Calculated properties

At the rev-vdW-DF2//r²SCAN+rVV10 level, octafluorocyclobutane adsorbed on bare In0.5Ga0.5As(110) (coverage 0.69 per nm², intact) (remark: the same calculation in r2SCAN+rVV10 missed its lab check; the alloy is an ordered stand-in) shows an E_ads (negative for stable adsorption) of -0.29 eV.
At the rev-vdW-DF2 level, the band of the Al-C stretch of CH3 bonded to Al (mixed with the rock of CH3 bonded to Al; one mode per cell) at the reacting site before the step Cl* + AlMe2* → AlMe2Cl (earlier: AlMe2Cl monomer dissociates at its bond to Cl) on Rh(111) with no preadsorbed species (1.0 nm² cell) (remark: such values missed their lab check in r2SCAN+rVV10) shows an ω_harm of 668 cm⁻¹.
According to LDA + Kubo-Greenwood on PBEsol geometries, randomly distributed substitutional Ge on Al sites in tetragonal CuAl₂ [I4/mcm] (11.9 per 100 lattice sites, or 18% of the Al sites, atoms at rest, averaged over directions) has a ρ0 of 13.1 uOhm cm and a ratio of residual resistivity ρ0 to defect content of 1.1 μΩ cm per % of sites.
According to rev-vdW-DF2, the reaction Si2Cl6* → SiCl2SiCl3* + Cl* on Ni-terminated δ-Ni2Si(100) (axes b < a < c) precovered with 3.8 CO per nm² (1.05 nm² cell) (remark: the layer rearranges into a higher form than its reference, and a lower one may exist; DFT didn't follow the whole path) has a dTS(Si-Cl), breaking bond of 2.12 Å, a TS imaginary mode frequency with a frozen slab (absolute value) of 102 cm⁻¹, a q_Bader(ads) at the TS of -0.08 e and a ZPE difference between transition state and initial state of -0.01 eV.